Computed values

Calculations on Na2CdSnCl6 (space group R3) with r2SCAN+rVV10 yield an E_form of -1.62 eV per atom.